DFT results

Within r2SCAN, (111) cleavage through a layer of substitutional S on Si sites in elemental silicon (Si) (space group Fd-3m) (sulfur sheet concentration 1.95/nm², equivalent to 1 in every 4 primitive planar cells, neutral supercell, split at an interlayer distance of 2.36 Å and then relaxed, S on the exposed face) is found to have a QTAIM atomic charge q(S) of -1.16 e, a shortest S-Si interatomic distance of 2.36 Å and a height of sulfur relative to the outermost substrate atom of -0.41 Å. Within rev-vdW-DF2, an atom of hydrogen bound to the Si-terminated (112) face of tetragonal MoSi2 already covered with 7.3 extra silicon atoms per square nanometer (simulation cell of 1.24 nm² in the surface plane) (remark: the surface itself rearranges; the layer rearranges into a lower form than its reference; the search may have missed a lower arrangement of the layer) is found to have a minimum adsorbate–surface H–Si distance of 1.51 Å. Within PBEsol ΔSCF on r²SCAN geometries, Sn on Si's site in beta-Si3N4 (space group P63/m) (charge 0, atom: Si with 4 N at 1.69 to 1.74 Å, 3.1 Å from the defect) (remark: such values missed their lab check; the frozen core may make Si's shifts 10 to 20% too large) is found to have a ΔE_B(Si 2p) relative to the perfect crystal of -0.16 eV. Within rev-vdW-DF2//r²SCAN+rVV10, bis(ethylcyclopentadienyl)ruthenium adsorbed on a full inhibitor layer of iodoethane (bound by EtI → C2H5* + I*; 2.7 per nm²) on clean Cu(111) (lateral cell area: 1.48 nm²) (remark: not checked against measurements) is found to have an energy of molecular adsorption, with negative values meaning bound of -0.65 eV. CaPdIn2 (space group Cmcm) (r²SCAN meta-GGA geometry, axes labelled b, c, a from longest to shortest) was studied in PBEsol, where its mean Fermi velocity v_F equals 7.24 ×10⁵ m/s. Within HSE06 ΔSCF, an N atom (bonded to 3 Si at 1.74 to 1.76 Å; 5.9 Å from the defect's centre; 0.8 Å into the amorphous Si3N4 from the interface) at a Si vacancy with added 2 H (charge 0; 4.3 Å into the Si from the interface) in a stack of Si3N4-on-silicon system with (001) substrate orientation (remark: atoms' shifts narrowly missed their lab check; one small model of the interface) is found to have a N 1s BE shift vs. the same atom without the defect of -0.01 eV. Within PBEsol on HSE06 geometries, interstitial Si in zinc-blende SiGe (an ordered alloy, charge -1, spin 1/2, about C1 symmetry, nucleus: Si with 3 Ge at 2.34 to 2.56 Å and 1 Si at 2.46 Å, part of the defect, 2.55 Å from the atom with the most spin) (remark: the state is in doubt; probably depends on the cell's size) is found to have a local spin population from Voronoi analysis of 0.107 electrons. H loss from adsorbed Mo(NH2)Cl4 to give Mo(NH)Cl4* and H* on β-Mo2N(001) with Mo/N termination was studied in RPBE//rev-vdW-DF2 (remark: this method puts whole depositions too far uphill), where its reaction energy for separately adsorbed reactants and products equals 0.13 eV. Within r²SCAN + a Boltzmann size-effect model, ZrIr (space group Cmcm) ((100)-oriented single crystal, current direction [001], completely diffuse boundary scattering at the surfaces) (remark: not checked against measurements; its bulk resistivity comes from a calculation that missed its lab check) is found to have a 295 K resistivity of a square nanowire, 5 nm × 5 nm cross-section of 47.7 μΩ-cm, a 295 K resistivity of a square nanowire, 10 nm × 10 nm cross-section of 31.4 μΩ-cm and a 295 K resistivity of a square nanowire, 20 nm × 20 nm cross-section of 22.9 μΩ-cm. Within HSE06, a-InGaZnO (In:Ga:Zn = 2:1:2) with one O atom replaced by N (site: O, original bond lengths: O–Zn 1.93 and 1.93 Å, O–In 2.16 and 2.22 Å) (remark: a learned potential made the glass; not checked against measurements, and a related check on crystals missed; a single hole may be bound too weakly; one site in one model) is found to have an effective correlation energy U of -0.14 eV. bulk bcc Ta (zero external stress) was studied in r²SCAN+rVV10 (remark: not checked against measurements), where its lattice constant a equals 3.295 Å. the gas-phase dissociative electron attachment e⁻ + InMe3(CO) → InMe3⁻ + CO was studied in PBE0-D3(BJ)//ωB97X-D3(BJ) (remark: not checked against measurements), where its thermochemical reaction threshold ΔE(0 K) equals -0.06 eV. Within B3LYP-D4/C-PCM, the aqueous cleavage of the Si-Cl bond of Si(OSiH3)2(OH)-Cl (a cluster model of SiO2 with leftover Cl) by water (neat H₂O, associative path, 3 added explicit H₂O) (remark: this method missed its lab check) is found to have an increase in Gibbs energy at 25 °C across the pair of points setting the barrier in ωB97M-V of 47.4 kJ/mol. CH2CHCHCH2 on Ir(211) (simulation cell of 1.09 nm² in the surface plane) was studied in rev-vdW-DF2, where its work function at a coverage of 0.9 per nm² equals 4.85 eV, its adsorbate Bader charge, averaged over the adlayer, at 0.9 adsorbates/nm² equals -0.15 e, its work function at a coverage of 1.8 per nm² equals 4.39 eV, its adsorbate Bader charge, averaged over the adlayer, at 1.8 adsorbates/nm² equals -0.21 e, its work function at a coverage of 2.7 per nm² equals 4.21 eV and its adsorbate Bader charge, averaged over the adlayer, at 2.7 adsorbates/nm² equals -0.25 e. The band of the O-C stretch of CH3 bonded to O (mixed with the skeletal bend at Ru bonded to O and 9 Ru; one mode per cell) at the reacting site before the step OMe* + H* → MeOH (earlier: MeOH dissociates at a bond to H) on clean Ru(0001) (lateral cell size 1.0 nm²) was studied in r²SCAN+rVV10 (remark: such values missed their lab check in r2SCAN+rVV10), where its harmonic normal-mode frequency equals 1012 cm^-1 and its harmonic wavenumber with deuterium substituted for hydrogen equals 996 cm^-1. dissociative electron attachment to gas-phase NiCl2(OH2) yielding Cl⁻ and NiCl(OH2) was studied in PBE0-D3(BJ)//ωB97X-D3(BJ) (remark: not checked against measurements), where its thermochemical reaction threshold ΔE(0 K) equals -0.09 eV. the gas-phase dissociative ionization e⁻ + Fe(CO)3(N2) → Fe(CO)3 + N2⁺ + 2 e⁻ was studied in ωB97M-V//ωB97X-D3(BJ) (remark: not checked against measurements), where its thermochemical reaction threshold ΔE(0 K) equals 16.54 eV. Within PBE0-D3(BJ)//ωB97X-D3(BJ), the gas-phase dissociative ionization e⁻ + GaS → Ga⁺ + S + 2 e⁻ (remark: not checked against measurements) is found to have a thermochemical reaction threshold ΔE(0 K) of 9.65 eV. The band of the in-plane vibration of H bonded to three Mo (the lower in wavenumber of 2 such; one mode per cell) at the reacting site before the step F* + H* → HF (earlier: HF dissociates at a bond to H) on bare Mo(110) (1.1 nm² cell) was studied in PBEsol (remark: such values missed their lab check in r2SCAN+rVV10), where its harmonic normal-mode frequency equals 810 cm^-1. A C atom (in C4F6; bonded to 2 C and F) of reacted hexafluorobutadiene (inserted into a surface Si-O bond) on dehydrated amorphous SiO2 with strained, exposed Si sites and 1.4 free OH/nm² (θ = 0.69 nm⁻²) was studied in r²SCAN ΔSCF on r²SCAN+rVV10 geometries (remark: its lab check passed, but had no case like this; one small patch, and a learned potential made the glass; the surface is metastable, as it has a lower form; other products may be lower), where its C 1s BE (vs. E_vac of the adsorbate-free surface, one-point calibration to experiment) equals 293.35 eV. An O atom (neighbours Ga at 2.01 Å (which has 5 O), In at 2.11 Å (5 O), In at 2.17 Å (6 O); 2.05 Å from the defect) at an O vacancy (charge +2; the missing O was bonded to 3 In and 1 Ga; nearest metals In at 2.0 Å, In at 2.2 Å, Ga at 2.8 Å, In at 2.8 Å and In at 3.5 Å) in a-InGaZnO4 cooled at a rate of 270 × 10¹² K/s was studied in r2SCAN (remark: such values missed their lab check; a learned potential made the glass; the structure isn't a minimum in HSE06; includes a lasting rearrangement of the glass), where its C_Q(¹⁷O) equals 7.14 MHz and its EFG asymmetry parameter η equals 0.09. the gas-phase electron–IrF3(OH) collision process yielding the IrF2(OH)⁺ fragment ion, a neutral F atom and 2 free electrons was studied in PBE0-D3(BJ)//ωB97X-D3(BJ) (remark: not checked against measurements), where its thermochemical reaction threshold ΔE(0 K) equals 13.51 eV. gaseous GeMe(OMe)3 (name: trimethoxy(methyl)germane) was studied in ωB97M-V//ωB97X-D3(BJ), where its E(cation//cation) − E(cation//neutral) equals -0.69 eV. the gas-phase dissociative electron attachment e⁻ + SnMe3(SiCl3) → SnMe3 + SiCl3⁻ was studied in B2GP-PLYP-D3(BJ)//ωB97X-D3(BJ) (remark: not checked against measurements), where its thermochemical reaction threshold ΔE(0 K) equals 0.23 eV.